crystal	system	functional	remark	thermodynamically stable charge state for E_F at the GaN valence band maximum [e]	lowest-energy charge state with the Fermi level at the GaN CBM [e]
N vacancy with added F near the interface of Al2O3 on GaN(0001)	in the GaN, 1.5 Å away from interface 1 with Al₂O₃, gallium face (0001)	TASK	one site in one model; shallow levels aren't counted	2	0.00